Task: estimate the PBE result for a sheet of CdBr2.
Answer: electron affinity 4.10 eV